Computed values

Calculations on Ge substituting for Ga (site 3 of 3) in In5Ga3Sb8 [P1] (1 in 6) with DFT-HSE06 (remark: doubtful: it includes the strain energy of another functional's geometry) yield a substitutional energy of 1.19 eV. With DFT-HSE06, we obtain for C incorporated on the P sublattice (C<sub>P</sub>) in triclinic Ba<sub>5</sub>Bi<sub>2</sub>P [P-1, triclinic] (site fraction 1/4) a substitutional energy of 4.77 eV. With DFT-PBEsol, we obtain for Os substituting for Fe in CaRuFeSi2 [I-4m2] (1 in 5) a substitutional energy of -0.15 eV. Calculations on As incorporated on the Sb sublattice (As<sub>Sb</sub>) (site 3 of 7) in monoclinic In<sub>2</sub>Ga<sub>5</sub>Sb<sub>7</sub> [Cm, monoclinic] (site fraction 1/21) with MACE-MPA-0 (machine-learned potential) yield a substitutional energy of -0.36 eV. With mBEEF, we obtain for In incorporated on the Sb sublattice (In<sub>Sb</sub>) in trigonal Sc<sub>10</sub>Sn<sub>3</sub>Sb<sub>3</sub> [P31m, trigonal] (site fraction 1/9) (remark: doubtful: it includes the strain energy of another functional's geometry) a substitutional energy of 1.06 eV. Calculations on Al incorporated on the Pt sublattice (Al<sub>Pt</sub>) in tetragonal Hf<sub>4</sub>PtPd [P4/mmm, tetragonal] (site fraction 1/4) with PET-OMat-S (machine-learned potential) yield a substitutional energy of 1.79 eV. With optB88-vdW, we obtain for Zr substituting for Ca in CaWO4 [C2/c] (1 in 4) (remark: doubtful: it includes the strain energy of another functional's geometry) a substitutional energy of 1.81 eV. Calculations on Tl incorporated on the In sublattice (Tl<sub>In</sub>) in chalcopyrite silver indium selenide (site fraction 1/8) with DFT-PBEsol yield a substitutional energy of 0.90 eV. Calculations on Ge incorporated on the Ga sublattice (Ge<sub>Ga</sub>) in tetragonal SrMgZnGa<sub>2</sub> [I-4m2, tetragonal] (site fraction 1/10) with r2SCAN+SOC (remark: doubtful: it includes the strain energy of another functional's geometry) yield a substitutional energy of -0.36 eV. With optB88-vdW, we obtain for Pb incorporated on the In sublattice (Pb<sub>In</sub>) (site 1 of 2) in orthorhombic InAlP<sub>2</sub> [Aem2, orthorhombic] (site fraction 1/8) (remark: doubtful: it includes the strain energy of another functional's geometry) a substitutional energy of 1.43 eV. Calculations on Fe incorporated on the Co sublattice (Fe<sub>Co</sub>) in rhombohedral Nb<sub>3</sub>Mo<sub>3</sub>CoAl [R3, rhombohedral] (site fraction 1/4) with DFT-r2SCAN yield a substitutional energy of 0.13 eV. With MACE-MPA-0 (machine-learned potential), we obtain for Li incorporated on the Al sublattice (Li<sub>Al</sub>) in beta1-Cu<sub>3</sub>Al [Fm-3m, cubic] (site fraction 1/8) a substitutional energy of 0.53 eV. Calculations on Ge incorporated on the Ga sublattice (Ge<sub>Ga</sub>) in V<sub>2</sub>GaC MAX phase (site fraction 1/8) with DFT (LDA) (remark: doubtful: it includes the strain energy of another functional's geometry) yield a substitutional energy of -0.03 eV. Calculations on N incorporated on the Te sublattice (N<sub>Te</sub>) (3-fold site) in Chevrel-phase Mo<sub>3</sub>Te<sub>4</sub> (site fraction 1/16) with r2SCAN+SOC yield a substitutional energy of 1.01 eV. Calculations on W incorporated on the vanadium sublattice (W<sub>V</sub>) (site 2 of 4) in trigonal Nb<sub>3</sub>V<sub>8</sub>Al [P3m1, trigonal] (site fraction 1/24) with PET-OMat-S (machine-learned potential) yield a substitutional energy of 0.04 eV. Calculations on Nb incorporated on the Ta sublattice (Nb<sub>Ta</sub>) in tetragonal MgTaNi<sub>2</sub> [P4/mmm, tetragonal] (site fraction 1/8) with r2SCAN+SOC (remark: doubtful: it includes the strain energy of another functional's geometry) yield a substitutional energy of 0.26 eV. With DFT-r2SCAN, we obtain for Cd substituting for In in Mg2RuIn [P63/mmc] (1 in 8) a substitutional energy of 0.67 eV. Calculations on As incorporated on the N sublattice (As<sub>N</sub>) (4-fold site) in tetragonal Ta<sub>4</sub>N<sub>5</sub> [I4/m, tetragonal] (site fraction 1/20) with optPBE-vdW yield a substitutional energy of 4.82 eV. With DFT-r2SCAN, we obtain for Cu incorporated on the Rh sublattice (Cu<sub>Rh</sub>) (next to 3 Cr and 9 Rh) in hexagonal CrRh<sub>3</sub> [P-6m2, hexagonal] (site fraction 1/27) a substitutional energy of 0.79 eV. With optB86b-vdW, we obtain for Bi incorporated on the Ta sublattice (Bi<sub>Ta</sub>) in L12 TaIr<sub>3</sub> (site fraction 1/8) (remark: doubtful: it includes the strain energy of another functional's geometry) a substitutional energy of 4.16 eV. With DFT-r2SCAN, we obtain for Zr incorporated on the Ca sublattice (Zr<sub>Ca</sub>) in tetragonal CaRh<sub>2</sub>Ge<sub>2</sub> [I4/mmm, tetragonal] (site fraction 1/5) a substitutional energy of 1.04 eV. Calculations on Cl incorporated on the Se sublattice (Cl<sub>Se</sub>) (next to 1 In and 2 Sb) in monoclinic Ba<sub>2</sub>InSbSe<sub>5</sub> [P2<sub>1</sub>, monoclinic] (site fraction 1/20) with BEEF-vdW (remark: doubtful: it includes the strain energy of another functional's geometry) yield a substitutional energy of -0.57 eV. Calculations on Ge incorporated on the Ga sublattice (Ge<sub>Ga</sub>) in monoclinic Sc<sub>3</sub>GaN<sub>4</sub> [C2/m, monoclinic] (site fraction 1/4) with r2SCAN+SOC yield a substitutional energy of 1.67 eV. With r2SCAN+SOC, we obtain for Pt substituting for Pd in PdCu3N [Pm-3m] (1 in 8) a substitutional energy of 0.45 eV.